When the (100) surface plane of orthorhombic MoCaSr2O6 (Pmmn) (half a plane of O termination above O, Sr2CaMoO2, O and 2 O, from the bulk band edges) is calculated with DFT (r2SCAN), the valence band maximum below the vacuum level is 5.91 eV.